crystal  symmetry  system  functional  spacing of the Si-Si neighbours stretched most by the load at 12.5% strain in tension [Å]  spacing of the Si-Si neighbours stretched most by the load at 15% strain in tension [Å]  spacing of the Si-Si neighbours stretched most by the load at 16% strain in tension [Å]  spacing of the Si-Si neighbours stretched most by the load at 17.5% strain in tension [Å]  spacing of the Si-Si neighbours stretched most by the load at 20% strain in tension [Å]
Si  Fd$\bar{3}$m, #227  periodically ordered alloy containing 1 Bi_Si per 16 Si lattice sites, cell formula Si$_{15}$Bi, SG F$\bar{4}$3m, charge 0, tensile axis [111], other σ$_{ij}$ = 0  DFT (r2SCAN)  2.680  2.809  2.862  2.943  3.146